We ran PET-OMAD-S (machine-learned potential) on CaAgBi in No. 186 and found that its volume is 25.6 Å³/atom.